Simulation summary

| Crystal | Case | Method | Remark | Result |
|---|---|---|---|---|
| polar o-ZrO₂ with 6.25% of the cations replaced by In and 1.56% of the O sites left vacant as compensation | film orientation (001), biaxial strain -2%, alloy model: one Zr₃₀In₂O₆₃ SQS, domain state: single, tensor axes: 1 = long axis, 3 = P direction from the fluorite reference | LDA | not checked against measurements | elastic modulus C11 436 GPa; elastic modulus C22 391 GPa; elastic modulus C33 413 GPa; elastic modulus C23 156 GPa; elastic modulus C13 152 GPa; elastic modulus C12 207 GPa |
| Ge:Si (Fd-3m, [Si] = 3.4×10²⁰ cm⁻³, 0.781% of Ge sites) | regularly spaced neutral dopants, constrained to the pristine r2SCAN cell, no SO coupling, CBM assigned to the L point | TASK on r2SCAN geometries | not checked against measurements; the band edge that is followed isn't the host's outermost in this method | theoretical host bandgap before doping 0.785 eV |
| Ru monomer on a pseudomorphic Ni monolayer supported on Ru(0001) | - | PBEsol | the same calculation in r2SCAN+rVV10 missed its lab check on metal adatoms; the adatom is metastable, as it's lower once it enters or rearranges the surface; it's partly embedded in the top layer; the added element's arrangement is assumed | atomic adsorption energy with respect to the isolated atom (negative means binding) -5.904 eV |
| a-InGaZnO (In:Ga:Zn = 2:1:3) | O atom (bonded to 1 Ga and 3 Zn; to 2 Ga and 2 Zn without the defect; 2.61 Å from the defect) at an O vacancy (charge 0; the missing O was bonded to 1 In, 1 Ga and 2 Zn; nearest metals Ga at 1.7 Å, In at 1.9 Å, Zn at 2.0 Å, Zn at 2.6 Å and Ga at 2.8 Å) | r2SCAN | not checked against measurements; a learned potential made the glass; it may ionize in a larger cell; with the core hole its sign may differ | initial-state O 1s core-level binding energy shift relative to the O average in the defect-free film -0.03 eV; O 1s binding energy shift in the initial-state approximation, relative to the same atom without the defect -0.46 eV |